First-principles data

Calculations on NpCuTe2 (space group No. 14) with HSE06 yield a magnetic moment of 1.0 μB/atom.
Calculations on LaCmBr3Cl3 (space group No. 174) (-3% uniaxial strain along [11-20]) with GGA-PBEsol yield a magnetic moment of 0.9 μB/atom.
With GGA-PBEsol, we obtain for AlB2-type MnB2 (+2.25% shear strain between [1-100] and [0001]) a magnetic moment of 0.0 μB/atom. When unstrained MnB2 (AlB2 type, P6/mmm) is measured, the saturation moment per atom is 0.0833 μB (bulk magnetic measurements).
Calculations on NbMo2Se4Te2 (space group No. 187) with LDA yield a magnetic moment of 0.0 μB/atom.
Calculations on Ta2Co3NiSi4 (space group No. 21) with r²SCAN yield a magnetic moment of 0.1 μB/atom.
Calculations on Ta2CrTe6 (space group No. 12) with r2SCAN+rVV10 yield a magnetic moment of 0.4 μB/atom.
With GGA-PBEsol, we obtain for URh2Ge2 (space group P4/nmm) (remark: not the ground state) a magnetic moment of 0.4 μB/atom.
Calculations on Ca4RuO6 (space group R-3c) (-1.6% uniaxial strain along [0001]) with HSE06 yield a magnetic moment of 0.2 μB/atom.
Calculations on FePt6Ni (space group No. 123) (-1% biaxial strain in the (001) plane) with SCAN+rVV10 yield a magnetic moment of 0.7 μB/atom.
Calculations on tetragonal perovskite SrRuO3 (space group No. 140) with GGA-PBEsol yield a magnetic moment of 0.3 μB/atom. As measured, SrRuO3 (orthorhombic perovskite, Pnma) has a saturation moment per atom of 0.28 μB.
Calculations on Fe2Ni (space group No. 63) with HSE06 yield a magnetic moment of 2.2 μB/atom.
Calculations on Co3PtPd (space group R3m) (spins ferromagnetic) with r²SCAN yield a magnetic moment of 1.3 μB/atom.
With r²SCAN, we obtain for fcc Co a magnetic moment of 1.8 μB/atom. As measured, it has a saturation moment per atom of 1.751 μB (β).
Calculations on Mn4CoPd15 (space group P4/mmm) with r²SCAN yield a magnetic moment of 1.2 μB/atom.
Calculations on CoW (space group No. 221) (on the lattice of CoFe) with PBEsol+SOC yield a magnetic moment of 0.0 μB/atom.
With LDA, we obtain for CrS2 (space group No. 205) a magnetic moment of 0.7 μB/atom.
Calculations on Ti3Co5Al2 (space group No. 123) (+2.4% biaxial strain in the (001) plane, other dimensions held) with WC (remark: doubtful) yield a magnetic moment of 0.2 μB/atom.
With GGA-PBEsol, we obtain for double perovskite Sr2CoReO6 a magnetic moment of 0.2 μB/atom.
With GGA-PBEsol, we obtain for Nb3MnFe2 (space group No. 123) (remark: doubtful) a magnetic moment of 0.3 μB/atom.
Calculations on FePt2Ni (space group No. 123) with r²SCAN yield a magnetic moment of 1.3 μB/atom.
Calculations on UPO (space group No. 129) with AM05+U+SOC yield a magnetic moment of 0.6 μB/atom.
With LDA, we obtain for CrGa (space group No. 227) a magnetic moment of 0.0 μB/atom.
With OFR2, we obtain for Fe3Al (space group I4/mmm) (-2% biaxial strain in the (001) plane) a magnetic moment of 1.5 μB/atom. As measured, unstrained Fe3Al (Fm-3m) has a saturation moment per atom of 1.3 μB.
Calculations on NdCuSi (space group No. 129) with AM05+U+SOC yield a magnetic moment of 1.1 μB/atom.